Calculated properties

Ti2AlC in P63/mmc, Ar trapped at a vacancy of Al, Ar next to 6 Ti and 6 Al
functional: PBEsol on rescaled r2SCAN geometries
remark: not checked against measurements
binding energy of interstitial argon to the vacancy excluding ZPE (positive for attraction): 3.68 eV
Ar–vacancy binding energy (relative to interstitial Ar, positive for attraction, with r2SCAN ZPE correction): 3.69 eV

ditantalum nitride (Ta₂N) in P3̄1m, Ar trapped at a vacancy of Ta, Ar coordinated by 4 N and 5 Ta
functional: RPBE on rescaled r2SCAN geometries
remark: not checked against measurements; the lowest interstitial has a host atom off its site, which may take a high barrier to reach; in the undisturbed crystal it would dissolve less, bind to vacancies more strongly and perhaps move faster
binding energy of interstitial argon to the vacancy excluding ZPE (positive for attraction): 6.24 eV
Ar–vacancy binding energy (relative to interstitial Ar, positive for attraction, with r2SCAN ZPE correction): 6.24 eV